sphalerite (zinc monosulfide), pair made of a silver dopant on a zinc site and hydrogen at an interstitial site, charge 0, atom: S with 3 Zn at 2.29 to 2.31 Å and 1 Ag at 2.42 Å, 2.4 Å from the defect / r²SCAN ΔSCF (remark: such values missed their lab check, which had only other elements) / S 2p binding energy shift with respect to the pristine bulk: -0.33 eV / initial-state contribution to the S 2p core-level shift relative to the perfect crystal: -0.30 eV / final-state term of the S 2p CLS (referenced to the defect-free bulk): -0.03 eV
aluminium nitride, pair made of a magnesium dopant on an aluminum site and a sulfur dopant on a nitrogen site, charge 0, atom: S with 3 Al at 2.19 Å and 1 Mg at 2.34 Å, part of the defect / HSE06 ΔSCF on r²SCAN geometries (remark: such values missed their lab check, which had only other elements) / S 2p XPS chemical shift vs. S on the N site (q = +1): -0.79 eV
monoclinic HfO2 (P21/c), S on O's site next to Ta on Hf's site, charge +1, on the O site with 3 Hf at 2.04 to 2.14 Å, atom: S with 1 Ta at 2.32 Å, 4 Hf at 2.40 to 3.21 Å and 8 O at 2.64 to 2.99 Å, part of the defect / PBEsol ΔSCF on r²SCAN geometries (remark: such values missed their lab check, which had only other elements) / S 2p XPS chemical shift vs. S on the O site (q = 0): 0.45 eV
gallium mononitride, pair made of a calcium dopant on a gallium site and a sulfur dopant on a nitrogen site, charge 0, atom: S with 3 Ga at 2.23 Å and 1 Ca at 2.53 Å, part of the defect / HSE06 ΔSCF on r²SCAN geometries (remark: such values missed their lab check, which had only other elements) / S 2p XPS chemical shift vs. S on the N site (q = +1): -0.78 eV
molybdenite (moly disulfide) (P6₃/mmc), pair made of a rhenium dopant on a molybdenum site and hydrogen at an interstitial site, 2H polytype, at the measured lattice, charge 0, atom: S with 1 H at 1.39 Å, 2 Mo at 2.45 Å and 1 Re at 2.87 Å, 1.4 Å from the defect / r²SCAN ΔSCF (remark: such values missed their lab check, which had only other elements) / S 2p binding energy shift with respect to the pristine bulk: 0.37 eV / initial-state contribution to the S 2p core-level shift relative to the perfect crystal: 0.19 eV / final-state term of the S 2p CLS (referenced to the defect-free bulk): 0.18 eV
diamond-cubic Ge (Fd-3m), S on Ge's site next to interstitial F, at the measured lattice, charge +1, atom: S with 4 Ge at 2.45 to 3.00 Å, part of the defect / HSE06 ΔSCF on r²SCAN geometries (remark: such values missed their lab check, which had only other elements; one k-point can split like atoms by about 0.3 eV) / S 2p XPS chemical shift vs. S on the Ge site (q = 0): 0.66 eV
gallium monoarsenide, pair made of a sulfur dopant on an arsenic site and a silicon dopant on a gallium site, charge 0, atom: S with 3 Ga at 2.34 to 2.35 Å, part of the defect / HSE06 ΔSCF on r²SCAN geometries (remark: such values missed their lab check, which had only other elements; one k-point can split like atoms by about 0.3 eV) / S 2p XPS chemical shift vs. S on the As site (q = +1): -1.23 eV
4H-carborundum, pair made of a sulfur dopant on a carbon site and a missing carbon atom, 4H polytype, charge +2, on the C site with 4 Si at 1.89 Å and the C site with 4 Si at 1.88 to 1.90 Å, atom: S with 4 Si at 2.17 to 2.39 Å, part of the defect / HSE06 ΔSCF on r²SCAN geometries (remark: such values missed their lab check, which had only other elements) / S 2p XPS chemical shift vs. S on the C site (q = +2): -0.40 eV
cubic diamond (carbon), pair made of a substitutional magnesium atom and a substitutional sulfur atom, charge 0, atom: S with 3 C at 1.74 Å and 1 Mg at 2.15 Å, part of the defect / r²SCAN ΔSCF (remark: such values missed their lab check, which had only other elements; one k-point can split like atoms by about 0.3 eV) / S 2p XPS chemical shift vs. S on the C site (q = +2): -4.71 eV / S 2p initial-state CLS vs. S_C (q = +2): -4.68 eV / S 2p XPS shift due to final-state effects (referenced to sulfur substituting for carbon in the +2 charge state): -0.03 eV